r2SCAN+rVV10 predicts that rhombohedral Bi6GeTe10 (space group R-3m, rhombohedral) has a mean Bader basin volume (Bi) of 27.2 Å³, a mean Bader basin volume (Ge) of 20.6 Å³ and a mean Bader basin volume (Te) of 39.3 Å³.